| Compound | System | Method | Remark | Length of the hop over the barrier [Å] | Largest net move of an atom of the glass in the hop over the barrier [Å] | Barrier of that single hop from its shallower side (at coarser settings) [eV] | Barrier of that single hop from its deeper side (at coarser settings) [eV] |
|---|---|---|---|---|---|---|---|
| amorphous SiO2 | one NO molecule, at one cell's bottleneck, in a ring of 9 Si and 9 O atoms, centred 2.7 Å from the nearest atom of the undisturbed glass, closest contact N to O 2.57 Å | r²SCAN+rVV10 | a learned potential made the glass; the search can miss sites where the gas takes an electron or reacts | 3.2 | 0.1 | 0.02 | 0.20 |